Computed values

AM05 run on GeSbTe₃, ultrathin sheet finished: work function = 4.8 eV
SevenNet-l3i5 (machine-learned potential) run on Ta₁₁Nb [Cmmm, #65] finished: volume = 18 Å³ per atom
PET-OMat-S (machine-learned potential) run on Heusler MnCo₂Ge, point defect Al(Ge), 1 in 8 finished: substitution energy = -0.6 eV
PBEsol run on Sc2BiO [P4/nmm], (100) surface, 10.5 Å film finished: density of states within about 0.2 eV of the Fermi level = 0.586 states/eV per atom
PBEsol run on Mg₂Ti₄CN (112̄0) [P3̄m1, #164], 6.1 Å film finished: surface energy = 2.1 J/m²
r²SCAN run on CsCl-type cesium hydride (110) [Pm3̄m, #221], 10.5 Å film finished: ionization potential = 3.0 eV
PBEsol run on Rb₂Au₂SeTe [Amm2, #38] finished: volume = 35 Å³ per atom
HSEsol+SOC run on Ta₃TiC₂Sn₂ (112̄0) [P3m1, #156], 6.4 Å film (remark: doubtful: it includes the strain energy of another functional's geometry) finished: surface energy = 2.4 J/m²
PET-OMat-S (machine-learned potential) run on In₂Ga₄As₅Sb [Pm, #6], point defect Sn(Ga) (site 1 of 4), 1 in 8 finished: substitution energy = 0.6 eV
r²SCAN run on Ca₄LaY₃Te₈ [R3̄m, #166], point defect Br(Te) (next to 3 Ca, 1 La and 2 Y), 1 in 16 finished: density of states within about 0.4 eV of the Fermi level = 0.449 states/eV per atom
LDA run on PbSnO3 [R-3] (remark: doubtful: it includes the strain energy of another functional's geometry) finished: energy of formation = -1.6 eV per atom
r²SCAN run on Ti2Rh [I4/mmm], Mn substituting for Ti, 1 in 18 finished: lattice constant a = 3.044 Å, lattice constant c = 9.818 Å, mean distance from the doped site to its 14 nearest neighbours = 2.896 Å, change in volume per atom = -0.299 %
SCAN+rVV10 run on Pd₆AgGa₂ [Fmmm, #69] finished: energy of formation = -0.4 eV per atom
r2SCAN+rVV10 run on C15 LaRh₂, point defect Pt(Rh), 1 in 16 (remark: doubtful) finished: density of states within about 0.4 eV of the Fermi level = 0.549 states/eV per atom
HSE06 run on Ti₃TaRu₄ (110) [P4/mmm, #123], 8.7 Å film finished: work function = 4.6 eV
r²SCAN run on La₃Cu₈Zn [P3m1, #156], point defect Zn(Cu)× (next to 6 Cu, 5 La and 1 Zn), 36-atom cell, from the pure elements finished: defect formation energy = -0.4 eV
DD-r2SCANH run on wurtz-stannite copper zinc silicon sulfide, point defect I(S) (site 1 of 3), 6.25% I finished: calculated gap between filled and empty levels = 1.268 eV, net spin moment of the cell = 1 μB, largest spin moment on one atom = 0.272 μB
rVV10 run on HfTi₄Se₈Te₂ [P3̄m1, #164], point defect Zr(Ti) (site 1 of 2), 1 in 12 finished: density of states within about 0.4 eV of the Fermi level = 0.466 states/eV per atom
BEEF-vdW run on HfAu₅ [C2/m, #12], point defect V(Au)× (site 3 of 3), 36-atom cell, Au-rich (remark: doubtful: it includes the strain energy of another functional's geometry) finished: defect formation energy = 0.7 eV
r2SCAN+rVV10 run on BaSrMg₂Ag₂ [Fmm2, #42] finished: calculated band gap = 0.0 eV
HSE06 run on rutile iridium oxide, point defect Lu(Ir), 1 in 8 finished: substitution energy = -5.5 eV
r²SCAN run on L12 PtNi₃ [Pm3̄m, #221], point defect Ga(Ni), 1 in 24 finished: substitution energy = -1.0 eV
HSE06 run on rutile SnO2 [P42/mnm], (101) surface, 8.0 Å film finished: ionization potential = 8.2 eV [lab value: SnO2 (P42/mnm): ionisation energy 8.6 eV]
vdW-DF-cx run on ScNiPt₄ [Cmmm, #65] (remark: doubtful: it includes the strain energy of another functional's geometry) finished: energy of formation = -0.5 eV per atom
r²SCAN run on HfPt₂Cu (100) [Pmmn, #59], 9.1 Å film finished: surface energy = 1.8 J/m²
PBEsol run on CaMgCu (100) [Pbcm, #57], 17.1 Å film finished: work function = 2.8 eV
TASK run on Hf4Ru7Ge6 [Im-3m], Y substituting for Hf, 1 in 8 finished: density of states within about 0.4 eV of the Fermi level = 0.460 states/eV per atom
HSE06+D3(BJ) run on AgP₂F₁₂ [P1̄, #2], ultrathin sheet, 1 layer finished: density of states within about 0.2 eV of the Fermi level = 0.299 states/eV per atom
HSE12s run on Ca₂LaZn₃ (101) [P4/mmm, #123], 10.3 Å film finished: density of states within about 0.2 eV of the Fermi level = 0.754 states/eV per atom
HSE06 run on CaPd4Al6 [P-6m2], neutral Pd vacancy (9-fold site), 33-atom cell, from the pure elements (remark: doubtful: it includes the strain energy of another functional's geometry) finished: defect formation energy = 2.8 eV
PBEsol run on MgHgSi₂P₄ [I4̄, #82] finished: shear modulus (Hill average) = 37.17 GPa, Young's modulus (Hill average) = 96.68 GPa, elastic constant C11 = 119.8 GPa, elastic constant C12 = 61.76 GPa, elastic constant C13 = 65.71 GPa, elastic constant C33 = 102.4 GPa
r²SCAN run on LaCuO₃ (001) [P2₁/c, #14], 12.5 Å film finished: electron affinity = 3.7 eV